Simulation summary

A neutral tin monovacancy (VSn) in Mg₂N₄SiSn [I-4] (32-atom host supercell) was studied in DFT-PBEsol, where its mean outward shift of the defect site's first shell of neighbours equals 0.251 Å and its largest shift of a host atom equals 0.251 Å.
A bromine-on-sulfur substitution (BrS) in SrS₂ (strontium disulfide) [I4/mcm] (1 of 16 replaced) was studied in DFT-r2SCAN, where its theoretical gap between filled and empty levels equals 0.000 eV.
Within DFT-PBEsol, AlKTe₂ [I4/mcm] is found to have a theoretical band gap of 1.61 eV.
Within DFT-PBE, WReS2Se2 [Pm] (remark: doubtful: it includes the strain energy of another functional's geometry) is found to have a formation energy of -0.42 eV/atom.